Computed values

Crystal & Symmetry & Case & Theory & Result & measured \\
\hline
LiCu3SiS4 & P-43m & - & DFT-HSE06 & calculated VBM–CBM gap 2.1 eV & - \\
LiMn$_{2}$Al & Fm$\bar{3}$m & - & DFT-r2SCAN & cell volume per atom 15 Å³/atom & - \\
Ni(OH)2 & Pmn21 & - & r²SCAN+U+rVV10 & crystal density 4.19 g/cm^3; energy relative to competing phases 43 meV/atom & Ni(OH)2 (P-3m1): density = 3.94 g/cm³ (X-ray) \\
CsTi$_{2}$Cl$_{7}$ & I4$_{1}$/amd & - & r²SCAN+U+rVV10 & transport spin polarization for the optimal current direction 0.0 %; largest altermagnetic splitting between spin-up and spin-down bands 0.00 eV; average altermagnetic (AM) splitting of opposite-spin bands 0.000 eV; stabilization energy of the best altermagnetic state over the best non-altermagnetic state -7.4 meV per magnetic atom & - \\
Tl$_{2}$HgO$_{2}$ & Cmce & - & rev-vdW-DF2 & cell volume per atom 23 Å³/atom & - \\
beryllium carbonate (BeCO$_{3}$) & P3$_{1}$21 & - & a fit to the RPA's screening (on r²SCAN's bands) & inverse screening radius 1.50 Å⁻¹ & - \\
Fr$_{2}$TlLuCl$_{6}$ & Fm$\bar{3}$m & - & HSEsol & calculated VBM–CBM gap 5.1 eV & - \\
Th$_{4}$VS$_{5}$ & R$\bar{3}$m & - & DFT-r2SCAN & maximum atomic magnetic moment μ$_{max}$ 2.23 Bohr magnetons; magnetization 0.11 T; abs(P(E$_{F}$)) 24 %; energy of the lowest non-ferromagnetic order relative to the ferromagnetic state 10 meV per magnetic atom & - \\
HSBr & P2$_{1}$ & - & r²SCAN+D4 & calculated direct gap E$_{g}$^dir 2.39 eV & - \\
rhombohedral LaCuO$_{3}$ & - & - & DFT-PBE & magnetic moment 0.0 Bohr magnetons per atom & - \\
MnAlF$_{5}$ & Cmcm & - & r²SCAN+U & incompressibility 96 GPa & - \\
Hf$_{3}$O$_{4}$F$_{4}$ & Cmmm & - & DFT-r2SCAN & crystal density 7.53 g/cm^3; energy relative to competing phases 24 meV/atom; atomization energy per atom 6.99 eV atom⁻¹ & - \\
KPt$_{2}$ScO$_{6}$ & C2/m & - & DFT-r2SCAN & magnetic moment 0.0 Bohr magnetons per atom & - \\
BaZnAsF & P4/nmm & - & DFT-r2SCAN & ΔE$_{f}$ -2.1 eV atom⁻¹ & - \\
Mg$_{2}$ZrI$_{6}$ & P3m1 & gap: HSE06, wavelength: 589, thickness: 500 & HSE06, changed by as much as spin-orbit coupling changes PBE's & calculated electronic band gap E$_{g}$ with SOC included 1.12 eV & - \\
CsBiSc$_{2}$Se$_{6}$ & Cm & - & HSE06+D3 & cell volume per atom 27 Å³/atom & - \\
triclinic cobalt metavanadate & - & - & r²SCAN+U & crystal density 4.28 g/cm^3; energy relative to competing phases -3 meV/atom & - \\
Na$_{2}$LiScP$_{2}$ & Ibam & - & HSEsol & ΔE$_{f}$ -0.9 eV atom⁻¹ & - \\
Cs3AlH4I2 & C2 & - & DFT-r2SCAN & magnetic moment 0.0 Bohr magnetons per atom & - \\
Mn$_{3}$BiSb$_{2}$ & Cmcm & - & DFT-r2SCAN & magnetic moment 1.9 Bohr magnetons per atom & - \\
InTeBr & P2$_{1}$/c & - & an optimally tuned hybrid with spin-orbit coupling & calculated VBM–CBM gap 2.8 eV & - \\
Co$_{2}$FeSb$_{3}$O$_{12}$ & P2$_{1}$2$_{1}$2 & - & r²SCAN+U & cell volume per atom 11 Å³/atom & - \\
CuMn$_{2}$F$_{6}$ & P2$_{1}$/c & - & r²SCAN+U & ΔE$_{f}$ -2.6 eV atom⁻¹ & - \\
ScTi3N5 & Cm & - & r²SCAN+rVV10 & cell volume per atom 11 Å³/atom & - \\